Compound; Symmetry; Functional; Result
LaScPd2; P4/mmm; r²SCAN; "electric field gradient Vzz at La -14.9 ×10²¹ V/m²; EFG asymmetry parameter η at the La site 0.00; absolute value of the nuclear quadrupole coupling constant of lanthanum 74.4 MHz; highest pure quadrupole resonance frequency of lanthanum 15.9 MHz; electric field gradient Vzz at Sc 2.03 ×10²¹ V/m²; EFG asymmetry parameter η at the Sc site 0.00"
La2CuGa10; I4/mmm; r²SCAN; "electric field gradient Vzz at La 2.21 ×10²¹ V/m²; EFG asymmetry parameter η at the La site 0.00; absolute value of the nuclear quadrupole coupling constant of lanthanum 11.0 MHz; highest pure quadrupole resonance frequency of lanthanum 2.35 MHz; electric field gradient Vzz at Cu 0.49 ×10²¹ V/m²; EFG asymmetry parameter η at the Cu site 0.00"
NaAgV2O4F4; P2/c, No. 13; r²SCAN; "electric field gradient Vzz at Na 0.56 ×10²¹ V/m²; EFG asymmetry parameter η at the Na site 0.79; absolute value of the nuclear quadrupole coupling constant of sodium 1.40 MHz; highest pure quadrupole resonance frequency of sodium 0.769 MHz; electric field gradient Vzz at Ag -2.86 ×10²¹ V/m²; EFG asymmetry parameter η at the Ag site 0.27"
Pt2RhTe6; C2/m, No. 12; r2SCAN+rVV10; "electric field gradient Vzz at Rh 3.94 ×10²¹ V/m²; EFG asymmetry parameter η at the Rh site 0.25"
C9H14CdN3NaO10; P-1, No. 2; r2SCAN+rVV10; "electric field gradient Vzz at Na 0.74 ×10²¹ V/m²; EFG asymmetry parameter η at the Na site 0.80; absolute value of the nuclear quadrupole coupling constant of sodium 1.85 MHz; highest pure quadrupole resonance frequency of sodium 1.02 MHz; electric field gradient Vzz at Cd 5.90 ×10²¹ V/m²; EFG asymmetry parameter η at the Cd site 0.97"
Ba4ZnSi3; Pmm2, No. 25; r²SCAN; "electric field gradient Vzz at Zn 10.0 ×10²¹ V/m²; EFG asymmetry parameter η at the Zn site 0.45; absolute value of the nuclear quadrupole coupling constant of zinc 29.5 MHz; highest pure quadrupole resonance frequency of zinc 8.53 MHz"
Sr3MgGa; Cmcm, No. 63; r²SCAN; "electric field gradient Vzz at Mg -0.21 ×10²¹ V/m²; EFG asymmetry parameter η at the Mg site 0.05; absolute value of the nuclear quadrupole coupling constant of magnesium 1.01 MHz; highest pure quadrupole resonance frequency of magnesium 0.303 MHz; electric field gradient Vzz at Ga 1.15 ×10²¹ V/m²; EFG asymmetry parameter η at the Ga site 0.28"
Pd8Ga2B; C2/m; r²SCAN; "electric field gradient Vzz at Ga 2.67 ×10²¹ V/m²; EFG asymmetry parameter η at the Ga site 0.88; absolute value of the nuclear quadrupole coupling constant of gallium 11.0 MHz; highest pure quadrupole resonance frequency of gallium 6.18 MHz; electric field gradient Vzz at B 1.24 ×10²¹ V/m²; EFG asymmetry parameter η at the B site 0.47"
MgZrCu3; Cmcm, No. 63; r²SCAN; "electric field gradient Vzz at Mg 0.12 ×10²¹ V/m²; EFG asymmetry parameter η at the Mg site 0.07; absolute value of the nuclear quadrupole coupling constant of magnesium 0.569 MHz; highest pure quadrupole resonance frequency of magnesium 0.171 MHz; electric field gradient Vzz at Zr 5.83 ×10²¹ V/m²; EFG asymmetry parameter η at the Zr site 0.12"
Ba7GeN6; Pbcn, No. 60; r²SCAN; "electric field gradient Vzz at Ge -0.84 ×10²¹ V/m²; EFG asymmetry parameter η at the Ge site 0.89; absolute value of the nuclear quadrupole coupling constant of germanium 3.99 MHz; highest pure quadrupole resonance frequency of germanium 0.620 MHz"
Ru2ZrSn; P4/mmm, No. 123; r²SCAN; "electric field gradient Vzz at Ru -3.35 ×10²¹ V/m²; EFG asymmetry parameter η at the Ru site 0.67; absolute value of the nuclear quadrupole coupling constant of ruthenium 37.3 MHz; highest pure quadrupole resonance frequency of ruthenium 10.4 MHz; electric field gradient Vzz at Zr -2.14 ×10²¹ V/m²; EFG asymmetry parameter η at the Zr site 0.00"
PtTe; Cmcm; r²SCAN; "electric field gradient Vzz at Te 14.7 ×10²¹ V/m²; EFG asymmetry parameter η at the Te site 0.27"
Ba2Pt6GeSb; R-3m, No. 166; r²SCAN; "electric field gradient Vzz at Ba -6.77 ×10²¹ V/m²; EFG asymmetry parameter η at the Ba site 0.00; absolute value of the nuclear quadrupole coupling constant of barium 38.7 MHz; highest pure quadrupole resonance frequency of barium 19.3 MHz; electric field gradient Vzz at Ge -10.6 ×10²¹ V/m²; EFG asymmetry parameter η at the Ge site 0.00"
C5H9LiO2; P21/c, No. 14; r2SCAN+rVV10; "electric field gradient Vzz at Li 0.083 ×10²¹ V/m²; EFG asymmetry parameter η at the Li site 0.55; absolute value of the nuclear quadrupole coupling constant of lithium 0.080 MHz; highest pure quadrupole resonance frequency of lithium 0.042 MHz"
V5Mo; C2/m; r²SCAN; "electric field gradient Vzz at Mo -4.13 ×10²¹ V/m²; EFG asymmetry parameter η at the Mo site 0.11; absolute value of the nuclear quadrupole coupling constant of molybdenum 2.20 MHz; highest pure quadrupole resonance frequency of molybdenum 0.657 MHz"
SrGaSn2; C2/c, No. 15; r²SCAN; "electric field gradient Vzz at Sr 1.51 ×10²¹ V/m²; EFG asymmetry parameter η at the Sr site 0.29; absolute value of the nuclear quadrupole coupling constant of strontium 11.1 MHz; highest pure quadrupole resonance frequency of strontium 1.84 MHz; electric field gradient Vzz at Ga 5.17 ×10²¹ V/m²; EFG asymmetry parameter η at the Ga site 0.57"